Calculated properties

* tetragonal Cu1 P1 S3 (space group P42/mnm), [001] axis strained uniaxially by +2.4%: r²SCAN+D4 energy difference ΔE with respect to the unstrained lattice 2.285 meV atom⁻¹, σ_uniaxial (tensile > 0) 1.534 GPa
* monoclinic As2 H2 K3 Rb1 Zn2 (space group Pm), [001] axis strained uniaxially by -2.4%: r2SCAN meta-GGA lattice constant a 7.010 angstrom, b lattice parameter 4.185 angstrom, c-axis length 9.394 angstrom, mass density 3.096 g/cm3, mean nearest-neighbor separation 2.337 angstrom, minimum first-shell coordination distance d_min of As 2.414 angstrom
* rhombohedral Ca1 H1 Mg1 P1 (space group R-3m): SOGGA11 volume per atom 19.4 Å^3/atom
* Ag2O3 (space group Fdd2), -3% biaxial strain in the (100) plane, other dimensions held: r²SCAN+rVV10 theoretical minimum vertical band gap 1.101 eV